compound & system & functional & result \\
\hline
the reactant complex of the gas-phase protolysis MoHCp(CO)3 + HCOOH → Mo(HCOO)Cp(CO)3 + H2 & singlet & ωB97X-D3(BJ) & Mo-H internuclear distance for the bond broken in going from reactants to products 1.71 Å; MBO(Mo–H) for the bond broken during the reaction 0.72; H-O internuclear distance for the bond broken in going from reactants to products 0.98 Å; MBO(H–O) for the bond broken during the reaction 0.91; r_Mo–O (bond formed during the reaction) 4.05 Å; Mo-O Mayer bond order (bond formed by the reaction) 0.00 \\
transition state of the gas-phase ligand exchange MoH2Cp2 + TiCl4 → MoHCp2Cl + TiHCl3 & singlet pathway & ωB97X-D3(BJ) & d(Mo–H) of the breaking bond 2.11 Å; Mo-H Mayer bond order (breaking bond) 0.15; d(Ti–Cl) of the breaking bond 2.35 Å; Ti-Cl Mayer bond order (breaking bond) 0.78; length of the developing molybdenum–chlorine bond 2.89 Å; Mo–Cl Mayer bond order (forming bond) 0.42 \\